Co2 Ni1 Ru1 (space group #123), P = 6 GPa
functional: vdW-DF
calculated E$_{gap}$: 0.00 eV

nickel germanate (Ni$_2$GeO$_4$) (space group #227)
functional: r2SCAN
harmonic mean of the directional hole effective masses: 1.523 mₑ
largest atomic spin magnetic moment: 1.653 μ_B
experiment: ordered moment = 2.2 μB (spinel, for Ni, neutron diffraction)